Simulation summary

crystal & space group & case & theory & remark & electron work function [eV] \\
\hline
InAgAuCa & No. 216 & (110) slab, 4.9 Å film & GGA-PBEsol & - & 3.20 \\
BaCa2Sn & Cmcm & (001) surface, 18.0 Å film & HSE03+SOC & - & 2.42 \\
SrAuP & I-4m2 & (100) surface, 8.6 Å film & LDA & - & 3.41 \\
SnCuPt$_{4}$ & No. 12 & (100) slab, 8.8 Å film & HSE12s & - & 5.08 \\
Al$_{2}$CuAu$_{7}$ & No. 139 & (100) slab, 4.1 Å film & GGA-PBEsol & doubtful & 4.86 \\
W$_{2}$La$_{3}$N$_{6}$ & No. 139 & (101) slab, 3.9 Å film & GGA-PBEsol & - & 2.38 \\
AlBAs$_{2}$ & No. 115 & (100) slab, 5.5 Å film & r²SCAN & doubtful & 5.14 \\
GeSSe & - & As-on-Se substitution in a sheet, 5.56% As & r²SCAN & doubtful & 3.93 \\